{"formula": "Ag3AlB8 (silver aluminum boride)", "sg": "P6/mmm, hexagonal", "xc": "DFT-PBEsol", "remark": "without LO-TO splitting", "highest-frequency Γ mode without LO–TO splitting [cm-1]": 813}
{"formula": "C10H8Br2Cl2N2Pt", "sg": "P-1, triclinic", "case": "P = 1 GPa", "xc": "HSE06+D3(BJ)", "remark": "without LO-TO splitting", "highest-frequency Γ mode without LO–TO splitting [cm-1]": 3252}
{"formula": "ordered In0.5Al1.5NP", "sg": "P3m1, trigonal", "xc": "PET-OMat-S (machine-learned potential)", "remark": "without LO-TO splitting", "highest-frequency Γ mode without LO–TO splitting [cm-1]": 645}
{"formula": "ZrNiAgSi2 (zirconium nickel silver silicide)", "sg": "I-4m2, tetragonal", "xc": "DFT-HSE06", "remark": "without LO-TO splitting", "highest-frequency Γ mode without LO–TO splitting [cm-1]": 533}
{"formula": "Mo3Fe2 intermetallic", "sg": "P4/mmm, tetragonal", "xc": "SevenNet-l3i5 (machine-learned potential)", "remark": "without LO-TO splitting", "highest-frequency Γ mode without LO–TO splitting [cm-1]": 216}
{"formula": "LiMgPdPb intermetallic", "sg": "F-43m, cubic", "xc": "MACE-MPA-0 (machine-learned potential)", "remark": "without LO-TO splitting", "highest-frequency Γ mode without LO–TO splitting [cm-1]": 286}
{"formula": "MoCrIr6 intermetallic", "sg": "P4/mmm, tetragonal", "xc": "MACE-MPA-0 (machine-learned potential)", "remark": "without LO-TO splitting", "highest-frequency Γ mode without LO–TO splitting [cm-1]": 201}
{"formula": "Zr6CAs", "sg": "R-3, rhombohedral", "xc": "DFT-HSE06", "remark": "without LO-TO splitting", "highest-frequency Γ mode without LO–TO splitting [cm-1]": 638}
{"formula": "YGa2Sb (yttrium gallium antimonide)", "sg": "P4/mmm, tetragonal", "xc": "SevenNet-l3i5 (machine-learned potential)", "remark": "without LO-TO splitting", "highest-frequency Γ mode without LO–TO splitting [cm-1]": 122}
{"formula": "Cd4SnTe5 (cadmium tin telluride)", "sg": "Imm2, orthorhombic", "xc": "PET-OMat-S (machine-learned potential)", "remark": "without LO-TO splitting", "highest-frequency Γ mode without LO–TO splitting [cm-1]": 141}
{"formula": "LiTaOsSn intermetallic", "sg": "F-43m, cubic", "xc": "PET-OMAD-S (machine-learned potential)", "remark": "without LO-TO splitting", "highest-frequency Γ mode without LO–TO splitting [cm-1]": 385}
{"formula": "NiPdSi2 (nickel palladium silicide)", "sg": "P4mm, tetragonal", "xc": "DFT-PBEsol", "remark": "without LO-TO splitting", "highest-frequency Γ mode without LO–TO splitting [cm-1]": 391}